| crystal | symmetry | case | method | result |
|---|---|---|---|---|
| eta-Mn3N2 | I4/mmm | no spin | OFR2 | density of states within about 0.4 eV of the Fermi level 1.646 states/eV per atom |
| CSe2 | P63/mmc | at 4 GPa | DFT-HSE06 | density of states within about 0.4 eV of the Fermi level 0.467 states/eV per atom |
| CuRuAl12 | R-3 | - | DFT-PBEsol | density of states within about 0.4 eV of the Fermi level 0.349 states/eV per atom |
| Sr3NiN3 | Cmcm | - | DFT-PBEsol | density of states within about 0.4 eV of the Fermi level 0.663 states/eV per atom |
| Ca2CoNi3 | C2/m | +2.4% uniaxial strain along [010] | DFT-r2SCAN | density of states within about 0.4 eV of the Fermi level 0.732 states/eV per atom; largest spin moment on one atom 1.805 μB; energy relative to the unstrained cell 2.804 meV/atom; uniaxial stress, positive in tension 2.381 GPa |
| rhombohedral vanadium cobalt nickel silicide (VCoNi2Si8) | R-3m | at 6 GPa | DFT-HSE06 | density of states within about 0.4 eV of the Fermi level 0.253 states/eV per atom |
| rhombohedral zirconium selenide (Zr5Se8) | R-3m | on the lattice of Zr5S8 | WC | density of states within about 0.4 eV of the Fermi level 0.385 states/eV per atom |
| C4N5S3 | P-1 | at 1.5 GPa | r2SCAN+rVV10 | density of states within about 0.4 eV of the Fermi level 0.161 states/eV per atom |